Computed values

Calculations on K2Mg2SbBi (space group I-4m2) with hybrid DFT (HSE06) yield an energy difference ΔE with respect to the P4mm ordered configuration of -0.353 meV atom⁻¹.
Calculations on ZrV₂WN₂ (space group P2₁/m, #11) with r2SCAN+SOC (remark: doubtful: it includes the strain energy of another functional's geometry) yield an energy difference ΔE with respect to the P4mm ordered configuration of -92.76 meV atom⁻¹.
With DFT (PBEsol), we obtain for LuScNb2Si2 (space group Pmma) (remark: doubtful: the cells may differ in a second way, such as a distortion that only some of them made, so their differences needn't come from the stated change) an energy difference ΔE with respect to the P4mm ordered configuration of 0.895 meV atom⁻¹.
With DFT (PBEsol), we obtain for Tl₂Ag₂SeS (space group I-4m2, #119) an energy difference ΔE with respect to the P4mm ordered configuration of -2.019 meV atom⁻¹.
Calculations on Co₂AgCu (space group Pmma, #51) with EAM (force field) yield an energy difference ΔE with respect to the P4mm ordered configuration of 1.293 meV atom⁻¹.